Mg-site Sc complexed with Mg-site Sc (Sc_{Mg}–Sc_{Mg}) in MgO (charge 0, spin 1, about D2h symmetry, nucleus: O with 5 Mg at 2.07 to 2.12 Å and 1 Sc at 2.25 Å, 2.25 Å from the atom with the most spin, mean of 4 alike) was studied in HSE06, where its ¹⁷O principal hyperfine coupling constant (smallest in magnitude) equals 0.53 MHz, its intermediate-magnitude principal value of the ¹⁷O hyperfine tensor equals -0.89 MHz, its ¹⁷O principal hyperfine coupling constant (largest in magnitude) equals 0.97 MHz and its core contribution to the ¹⁷O Fermi contact term equals 0.39 MHz. Within optB88-vdW//rev-vdW-DF2, the reaction Al(CH3)* → Al* + CH3* on Al-terminated Al3Ti(110) precovered with 10.7 C per nm² (1.4 nm² cell) (remark: this method puts whole depositions too far uphill; the surface itself rearranges; the layer rearranges into a lower form than its reference; the layer has a lower arrangement that the search missed; may include a further rebuilding of the surface) is found to have a reaction energy with each species adsorbed separately of 0.13 eV. Within binary-encounter-Bethe (BEB) theory on G0W0 levels//ωB97X-D3(BJ), gaseous SiH3(nPr) (name: propylsilane) (remark: not checked against measurements) is found to have a ⟨σ_ion v⟩ for Maxwellian electrons at kT_e = 2 eV of 2.1e-16 m³/s, a ⟨σ_ion v⟩ for Maxwellian electrons at kT_e = 3 eV of 2.2e-15 m³/s, a ⟨σ_ion v⟩ for Maxwellian electrons at kT_e = 5 eV of 1.7e-14 m³/s and a ⟨σ_ion v⟩ for Maxwellian electrons at kT_e = 10 eV of 9.3e-14 m³/s. The reaction Si-Si + HCl → Si-Cl + H-Si of one molecule with one Si-Si bond in silicon-rich hydrogenated amorphous silicon nitride (SiN:H) with 13% H (modelled as Si52N56H16) (at the bond with the lowest transition state found) was studied in r2SCAN on r2SCAN+rVV10 geometries (remark: barely checked against measurements; the glass is a bond-switching model; probably about 0.2 eV too low, to judge by coupled cluster on molecules; the molecule may have easier ways to react; the attacked bond doesn't fully break; a higher saddle may lie on the way), where its activation energy relative to the molecule's lowest-energy state next to the bond equals 1.24 eV. Within LDA, an AbC AcB-stacked antiparallel heterobilayer of MgCl2 on PtSe2 (sites lettered from the bottom, anions in capitals, strained to a common lattice) (remark: not checked against measurements) is found to have a VBM energy with the top-side vacuum level set to zero of -5.588 eV and a vacuum-aligned CBM (top-side vacuum reference) of -4.244 eV. O vacancy near the amorphous HfO2/amorphous In2O3 interface (1.0 Å into the amorphous HfO2 from interface 1, at a site bonded to 3 Hf + 1 In) was studied in HSE06 (remark: one site in one model; one charge is only metastable; not converged with the cell's size; a lower structure may be missing; this method missed its lab check), where its (+2/0) charge transition level above the a-HfO2 VBM equals 3.29 eV and its E_c − E(+2/0), amorphous HfO2 equals 2.26 eV. Within HSE06 ΔSCF on r2SCAN+rVV10 geometries, a C atom (bonded to O and Mo; C-O 1.13 Å, C-Mo 2.14 Å) of intact adsorbed Mo(CO)6 on pristine β-Si3N4(0001) (coverage 0.67 per nm²) (remark: its lab check passed, but had no case like this; the surface is metastable, as it has a lower form; at best metastable, as a reacted form is lower; less sure, as electrons probably drifted into a level that the hole pulls down) is found to have a C 1s core ionization energy (relative to the vacuum level of the surface with no adsorbate, calibrated using one experimental peak) of 293.70 eV. ZnO in P63mc (wurtzite structure, in biaxial tension in (11-20), equal strains in the plane, free along its normal) was studied in r2SCAN (remark: on a k-mesh that may miss the band edges), where its calculated energy gap E_g at biaxial strain ε = 10% equals 0.50 eV, its calculated energy gap E_g at biaxial strain ε = 12% equals 0.33 eV, its calculated energy gap E_g at biaxial strain ε = 13% equals 0.25 eV, its calculated energy gap E_g at biaxial strain ε = 13.5% equals 0.23 eV, its calculated energy gap E_g at biaxial strain ε = 14% equals 0.24 eV and its calculated energy gap E_g at biaxial strain ε = 14.2% equals 0.30 eV. A Zn atom (bonded to 4 O at 1.90 to 2.01 Å) in amorphous In-Zn oxide (In:Zn = 1:2) (defect-free, quenched sample 3) was studied in HSE06 on r2SCAN geometries (remark: such values missed their lab check; a learned potential made the glass), where its ⁶⁷Zn NQCC (C_Q) equals -17.3 MHz. Within harmonic transition-state theory on optB88-vdW//rev-vdW-DF2, Cl transfer from adsorbed SiHCl3 to the surface, leaving adsorbed SiHCl2, on Si-terminated C54-TiSi2(111) already bearing 8.8 CH3 per square nanometer (1.36 nm² cell) (remark: the same calculation in rev-vdW-DF2 missed its lab check on clean surfaces' barriers; the surface itself rearranges; the layer rearranges into a higher form than its reference, and a lower one may exist; may include a further rebuilding of the surface; a lower path may have been missed; may be too fast, as any rise to the separated fragments isn't counted) is found to have a log10 of the forward rate constant in s⁻¹ at 200 °C of -11.6, a log10 of the forward rate constant in s⁻¹ at 300 °C of -7.4, a log10 of the forward rate constant in s⁻¹ at 400 °C of -4.5 and a log10(reaction probability per collision from the gas) at 300 °C, site blocking by the layer ignored of -19.4. An N atom (bonded to 1 N at 1.41 Å and 4 Ti at 2.02 to 2.26 Å; 2.7 Å from the defect's centre; in the electrode's outer plane) at interstitial O (2.3 Å into the electrode from the electrode's outer plane) in a stack of amorphous ZrO2 capacitor with TiN(001) electrodes and 5.2 excess O atoms per nm² was studied in LAK ΔSCF on r2SCAN geometries (remark: atoms' shifts narrowly missed their lab check; one small model of the interface; includes a wider rearrangement of the stack; atoms move off their sites), where its N 1s CEBE (zero at E_F, scale calibrated to one measured line) equals 397.88 eV and its E_B(N 1s) − mean E_B(N 1s, defect-free electrode interior) equals 0.66 eV. Cr migration by the interstitial mechanism in CaF2 in Fm-3m (path: the lowest for long-range travel, charge +1) was studied in r2SCAN (remark: depends on the cell's size; not checked against measurements), where its diffusion energy barrier equals 1.58 eV and its activation volume for migration (positive when the barrier increases with pressure) equals 12.9 Å3. Within LC-ωPBE-D3(BJ)/SMD//B3LYP-D4, the aqueous reaction Si(NH2)F2-NHSiH3 + H2F3⁻ (Si–N scission, SiN_x cluster model) (3 further explicit waters, etchant at 1 mol/L, associative path) (remark: this method missed its lab check) is found to have a relative free energy ΔG of the adduct INT3 at 25 °C with the separated reactants as reference of -29.3 kJ mol⁻¹, a Gibbs energy ΔG of the 3-fold H-transfer transition state TS4 referenced to the separate reactants at 25 °C of -19.8 kJ mol⁻¹, a free energy of the adduct INT4 relative to the isolated reactants at 25 °C of -73.1 kJ mol⁻¹, a free-energy difference at 25 °C (fifth transition state, with Si–N cleavage, minus separated reactants) of -43.5 kJ mol⁻¹ and a relative free energy of the product complex (PC) at 25 °C, with the sum of the isolated reactants set to zero of -92.9 kJ mol⁻¹. Within LDA, a TiO2/HfO2 superlattice (anatase structure, (001) orientation) (2 and 1 cation planes in turn, stress-free, space group C2/c, the ideal anatase cell's axes a ≤ b, single domain at 0 K and fixed strain) (remark: the same calculation in r2SCAN+rVV10 missed its lab check) is found to have a smallest principal static dielectric constant ε_s,min of 18.1, an intermediate principal value of the static permittivity tensor of 48.5 and a largest principal static dielectric constant of 55.5. The recoil ejection of H from the surface of Ge(100)-(2×1) with 0.5 ML SH and 0.5 ML H, one of each on every dimer, SH on the same side of every dimer in the row (kick along the outward normal to the H atom, which has 1 H-S bond to the surface and is outermost, 1.28 nm² cell at 0 K) was studied in RPBE on r2SCAN geometries (remark: the same calculation in r2SCAN missed its lab check on differences between elements' cohesive energies), where its neutral H removal energy at frozen geometry equals 3.48 eV. Within optB88-vdW//rev-vdW-DF2, Al(C2H5)3 adsorbed on Al-terminated γ-TiAl(110) precovered with 6.6 C2H5 per nm² (1.37 nm² cell) (remark: the same calculation in rev-vdW-DF2 missed its lab check on clean surfaces; the surface itself rearranges; an adsorbed state may be short-lived; it may split as it lands; may include a further rebuilding of the surface; it binds differently on the clean surface) is found to have a change in adsorbate binding energy from the clean surface (positive = weakened, negative = strengthened) of 0.24 eV. Within B3LYP-D4/C-PCM, the second intermediate in the aqueous cleavage of the W-N bond of WO2(OH)-NHWO2OH (a cluster model of the oxidised surface of a nitride of W) by HO2⁻ (keeping its O-O bond) (3 further explicit waters, etchant at 1 mol/L, a path on which the metal first binds the new group; at this point: with the bond whole and a new group other than water on the metal) is found to have a r(W–N_leaving) of 2.161 Å. Si-site Pd (Pd_{Si}) in zincblende SiGe in F-43m (an ordered alloy, charge +1, spin 1/2, about C3v symmetry, nucleus: Ge with 4 Si at 2.40 to 2.41 Å, 7.96 Å from the atom with the most spin, mean of 3 alike) was studied in r2SCAN on HSE06 geometries (remark: sensitive to the k-mesh; the isotropic part lacks core polarization), where its isotropic ⁷³Ge hyperfine constant equals -3.73 MHz and its uniaxial part (A∥ − A_iso)/2 of the Ge-73 hyperfine tensor equals -0.77 MHz. Within TASK on r2SCAN geometries, P-4m2 Si3Ge with 7.5×10²⁰ Be atoms/cm³ occupying 6.25% of the Ge positions (ordered alloy, periodic array of neutral dopants, at the undoped r2SCAN lattice, no spin-orbit coupling) (remark: not checked against measurements) is found to have a no. of itinerant holes per dopant atom of 2. Within ωB97M-V/SMD//B3LYP-D4, the aqueous cleavage of the Si-O bond of Si(CH3)2(OH)-OSi(OH)3 (a cluster model of a low-k organosilicate) by F⁻ (3 further explicit waters, etchant at 1 mol/L, associative path) (remark: this method missed its lab check; the change with temperature is unreliable) is found to have a largest free energy barrier at 80 °C measured from the reactants or any preceding minimum of 82.8 kJ mol⁻¹ and a log₁₀(k_TST/s⁻¹) per bond (80 °C, [etchant] = 1 M) of 0.6. Within PBEsol, Ruddlesden-Popper Sr4Ti3O10 with 2 K for Sr and 2 Ta for Ti in 2 formula units (lowest arrangement found, stress-free, space group C2, the ideal Ruddlesden-Popper cell's axes a ≤ b, single domain at 0 K and fixed strain) (remark: the same calculation in r2SCAN+rVV10 missed its lab check; the Ruddlesden-Popper cell can't hold tilts that may lower it; a very soft mode makes the permittivity uncertain along one axis; the cell is polar, so this may be a frozen ferroelectric's response) is found to have an average static permittivity ⟨ε_s⟩ of 142, a static dielectric constant along a of 203, a static dielectric tensor component ε_bb of 203 and a c-axis static dielectric constant of 20.8. The reaction Cu* + Cl* + CF3COOH(g) → Cu(CF3COO)* + HCl(g) at a top Cu atom (originally bonded to 3 Cl) on CuCl(110) (1.60 nm² cell) was studied in RPBE//r2SCAN+rVV10 (remark: not checked against measurements; the whole slab distorted, so it may not be the real surface), where its reaction energy of the ligand's uptake equals 1.01 eV. the reaction Al(Me-amd)(C2H5)2* → Al(Me-amd)(C2H5)* + C2H5* on Al-terminated NiAl(100) (Me-amd: N,N'-dimethylacetamidinate) was studied in rev-vdW-DF2 (remark: this method missed its lab check), where its transition-state energy referenced to the vapour-phase reactant equals -2.71 eV. B-site Bi (Bi_{B}) in cubic BAs (in its lowest form at each charge) was studied in DD-r2SCAN (remark: not checked against measurements), where its (0/+1) defect level above the top of the valence band equals 1.06 eV, its pressure derivative of the (+1/0) level position above the valence-band maximum equals -4 meV/GPa and its d(E_C − E_T)/dp, +1/0 level equals -3 meV/GPa. Within HSE06, O-site C complexed with H in an interstitial position (C_{O}–H_{i}) in HfZrO4 in Pc (on the O site with 1 Hf + 2 Zr neighbours at a mean 2.11 Å, net spin 0 μB at charge +1 and 1 μB at charge 0) (remark: a lower electronic state was found; one charge is never the lowest (negative U); one vibration describes it poorly; such values missed their lab check) is found to have a S_HR in charge state +1, from the geometry of charge state 0 of 38, a 1D effective phonon energy ħΩ, charge +1, +1/0 CCD of 67 meV and a 1D effective phonon energy ħΩ, charge 0, +1/0 CCD of 37 meV. Within r2SCAN, a Si vacancy–H complex near the Si4O5N2/Si(001) interface (1.0 Å into the Si from interface 1) (remark: one site in one model; its rebonding leaves an atom further out short of a bond; the passivant doesn't stay bonded at the defect; not checked against measurements) is found to have an E_b(H) at constant q = +2 (vs. free H atom, E_b > 0 means bound) of 2.10 eV. An O atom (bonded to 2 Ga and 1 Zn; 2.01 Å from the defect) at an O vacancy (charge +2; the missing O was bonded to 1 Ga and 2 Zn; nearest metals Zn at 2.5 Å, Zn at 2.5 Å, Ga at 2.8 Å, Ga at 3.1 Å and Ga at 3.4 Å) in a-GaZnO (Ga:Zn = 1:1) was studied in LAK on r2SCAN geometries (remark: such values missed their lab check; a learned potential made the glass; includes a lasting rearrangement of the glass), where its ¹⁷O QCC (C_Q) equals 4.31 MHz. Within PBEsol on HSE06 geometries, Pd on Ti's site in rutile TiO2 in P42/mnm (charge -2, spin 1, about D2h symmetry, nucleus: Ti with 6 O at 1.86 to 2.00 Å, 3.57 Å from the atom with the most spin, mean of 4 alike) is found to have a Voronoi spin population of the atom of 0.043 electrons. Ga-site Hf complexed with H in an interstitial position (Hf_{Ga}–H_{i}) in monoclinic Ga2O3 (in its lowest form at each charge) was studied in r2SCAN (remark: the pair may not be bound; not checked against measurements), where its V_rel (q = +2, E_F = VBM) equals 10.8 Å3, its relaxation volume of the defect with charge +2, electron chemical potential at the CBM equals 25.2 Å3, its strain derivative of the defect formation energy, dE_f/dε, for biaxial tension in the (001) plane, q = +2, E_F at the VBM equals -162 meV/% and its strain sensitivity of the charged-state formation energy at the VBM, q = +2, uniaxial tensile stress along [100], signed per unit tensile strain equals -29 meV/%. Fe/NiSi(010) (single adatom, clean surface, Pnma setting with b shortest) (including any reaction with the surface) was studied in RPBE (remark: the same calculation in r2SCAN+rVV10 missed its lab check; it reacts with the surface, and a lower structure may well be missing; the thin slab distorts; the surface is metastable, as it has a lower form), where its energy released on adsorbing a free atom from vacuum (positive if exothermic) equals 4.23 eV. O-site F complexed with Ge-site Si (F_{O}–Si_{Ge}) in alpha-quartz GeO2 (charge +1, atom: Si with 1 F at 1.59 Å and 3 O at 1.62 Å, part of the defect) was studied in r2SCAN, where its net Bader charge on Si in the ground state equals 3.25 e. Within PBEsol on r2SCAN+rVV10 geometries, perovskite SrZrO3 with 1 W substituting for Zr and 1 Sr vacancy per 8 formula units (lowest arrangement found, stress-free, space group P1, pseudocubic axes a ≤ b ≤ c) (remark: not checked against measurements) is found to have an average tungsten Born charge along a of 8.29 e, an average Born dynamical charge of W along b of 8.04 e, an average Born effective charge of W along the c axis of 7.95 e, an average oxygen Born charge along a of -2.84 e, an average Born dynamical charge of O along b of -2.81 e and an average Born effective charge of O along the c axis of -2.87 e.